At the r2SCAN molecular dynamics level, the recoil ejection of MoO2 from the surface of monolayer MoS2 containing O_S substitutional defects at 2.9 nm⁻² (outward-normal kick to the whole MoO2 group incl. shared ligands, 4 Mo-S and 4 O-Mo bonds to the surface, Mo 1.66 Å below the highest atom, 1.40 nm² cell, 0 K, one trajectory, 19.18 eV recoil) shows a kinetic energy of MoO2 along the surface normal at t = 9.85 fs of 15.19 eV, a kinetic energy of MoO2 along the surface normal at t = 23.33 fs of 8.20 eV, a kinetic energy of MoO2 along the surface normal at t = 38.95 fs of 6.07 eV, a kinetic energy of MoO2 along the surface normal at t = 54.53 fs of 5.02 eV, a kinetic energy of MoO2 along the surface normal at t = 75.9 fs of 3.56 eV and a kinetic energy of MoO2 along the surface normal at t = 96.1 fs of 3.04 eV.